Simulation summary

LDA run on AlGa2PSb2 (#156) finished: density of states within about 0.4 eV of the Fermi level = 0.056 states/eV per atom
PBEsol run on Al2Ba3Si2 (#71), germanium substituting for silicon (Ge(Si)), with 25% germanium finished: density of states within about 0.4 eV of the Fermi level = 0.528 states/eV per atom
r2SCAN run on Rh6MgAs4 (#187) finished: density of states within about 0.4 eV of the Fermi level = 0.456 states/eV per atom
rev-vdW-DF2 run on Hf3Ge2 (#127) finished: density of states within about 0.4 eV of the Fermi level = 0.640 states/eV per atom
PBE run on Ga2BaH2 (#164) finished: density of states within about 0.4 eV of the Fermi level = 0.070 states/eV per atom
LAK run on NbWSe4 (P-6m2) finished: density of states within about 0.4 eV of the Fermi level = 0.387 states/eV per atom
LDA run on Ir2PdNiSi2Ge2 (Pm) finished: density of states within about 0.4 eV of the Fermi level = 0.280 states/eV per atom, energy of mixing from Ir2PdNiSi4 and Ir2PdNiGe4 in the Pm structure = 43.78 meV/atom
PBE run on ordered Al0.5In0.5 (#123), zinc substituting for indium (Zn(In)), 1 of 16 replaced finished: density of states within about 0.4 eV of the Fermi level = 0.475 states/eV per atom
r²SCAN+rVV10 run on TaSi2C3 (#156) finished: density of states within about 0.4 eV of the Fermi level = 0.189 states/eV per atom
PBEsol run on AlAg (#156), neutral hydrogen in an interstitial position (H(i)), simulation box of 32 atoms finished: density of states within about 0.4 eV of the Fermi level = 0.331 states/eV per atom
PBEsol run on shandite-type Sn2Co3S2, neutral vacant sulfur site (Va(S)), simulation box of 28 atoms finished: density of states within about 0.4 eV of the Fermi level = 0.597 states/eV per atom, spin polarisation near the Fermi level = 6.80 %, net spin moment of the cell = 3.685 μB, largest spin moment on one atom = 0.647 μB
LDA run on Al5Mo (#182), cadmium substituting for aluminum (Cd(Al)) (site 2 of 3), 1 of 30 replaced finished: density of states within about 0.4 eV of the Fermi level = 0.249 states/eV per atom
PBEsol run on Ta2InLiN4 (#119), neutral antisite tantalum on the lithium sublattice (Ta(Li)), simulation box of 32 atoms finished: density of states within about 0.4 eV of the Fermi level = 0.232 states/eV per atom
LDA run on Mo3ReS8 (Pmm2), Cl substituting for S (site 1 of 4), 6.25% Cl finished: density of states within about 0.4 eV of the Fermi level = 0.367 states/eV per atom
r2SCAN run on Ir2TaZrSi2 (#31) finished: density of states within about 0.4 eV of the Fermi level = 0.442 states/eV per atom
PBE run on TaIrCo2 (P4/mmm) finished: density of states within about 0.4 eV of the Fermi level = 0.834 states/eV per atom
vdW-DF-C09 run on MoWTaP3 (#8) finished: density of states within about 0.4 eV of the Fermi level = 0.439 states/eV per atom
rev-vdW-DF2 run on ordered Mo0.25W0.75GeSi (#107) finished: density of states within about 0.4 eV of the Fermi level = 0.205 states/eV per atom
TPSS run on TaWN2 (Pmm2), O substituting for N (next to 4 Ta and 2 W), 25% O finished: density of states within about 0.4 eV of the Fermi level = 0.524 states/eV per atom
r2SCAN run on IrNbTa2 (#225), hafnium substituting for niobium (Hf(Nb)), 1 of 8 replaced finished: density of states within about 0.4 eV of the Fermi level = 0.472 states/eV per atom
PBE run on Co2VTiSi2 (#31), neutral antisite titanium on the vanadium sublattice (Ti(V)), simulation box of 24 atoms finished: density of states within about 0.4 eV of the Fermi level = 0.785 states/eV per atom
PBE+D3(BJ) run on MoTaS4 (#187), arsenic substituting for sulfur (As(S)) (next to 3 Ta), -1.2% equibiaxial strain parallel to (0001), As doping level 6.25% finished: density of states within about 0.4 eV of the Fermi level = 0.366 states/eV per atom
LAK run on C15 Pd2Ca finished: density of states within about 0.4 eV of the Fermi level = 0.464 states/eV per atom
GFN1-xTB (tight binding) run on Pt2SSe3 (P-3m1), neutral S interstitial, 36-atom cell finished: density of states within about 0.4 eV of the Fermi level = 0.344 states/eV per atom